Calculated properties

Crystal, Space group, Case, Functional, Density of states within about 0.2 eV of the Fermi level [states/eV per atom]
Sc2ZrNiAu2Al3, Amm2, "(010) surface, 18.7 Å film", r2SCAN+rVV10, 0.571